cubic Ti3Sn (space group Pm-3m, cubic), platinum replacing titanium, 1 in 24 | HSEsol | DOS within ~0.4 eV of EF: 0.936 states/eV per atom